| Formula | Space group | Case | Functional | Result | experimental value |
|---|---|---|---|---|---|
| elpasolite F$_6$GaK$_2$Li | Fm-3m | - | PBE | crystal density 3.35 g/cm³; formation energy ΔE$_{cp}$ relative to the most competing phases -23 meV/atom; energy of cohesion 4.13 eV per atom | - |
| Nd2NiGaO6 | P-1 | - | r2SCAN+U | crystal density 7.45 g/cm³; formation energy ΔE$_{cp}$ relative to the most competing phases 28 meV/atom | - |
| B$_3$P$_5$W | R3m | - | r2SCAN | crystal density 5.19 g/cm³; energy of cohesion 5.26 eV per atom | - |
| Ge3O3(BO3)2 | R32 | no spin | PBE | crystal density 2.87 g/cm³; energy of cohesion 5.56 eV per atom | - |
| CaCl$_3$K | R3c | - | r2SCAN+rVV10 | crystal density 2.13 g/cm³; formation energy ΔE$_{cp}$ relative to the most competing phases 23 meV/atom; energy of cohesion 4.03 eV per atom | CaCl3K (chlorocalcite, Pnma): density = 2.155 g/cm³ (X-ray cell) |
| F$_8$GeHf | C2/c | - | r2SCAN+rVV10 | crystal density 5.12 g/cm³; formation energy ΔE$_{cp}$ relative to the most competing phases 37 meV/atom; energy of cohesion 5.10 eV per atom | - |
| Cl$_4$PdRb$_2$ | I4/mmm | - | r2SCAN+rVV10 | crystal density 3.58 g/cm³; formation energy ΔE$_{cp}$ relative to the most competing phases 21 meV/atom; energy of cohesion 3.27 eV per atom; DOS(E$_F$) 0.19 per eV per atom | - |
| BrFYb | P4/nmm | - | PBE | crystal density 6.51 g/cm³; formation energy ΔE$_{cp}$ relative to the most competing phases -10 meV/atom; energy of cohesion 4.21 eV per atom | - |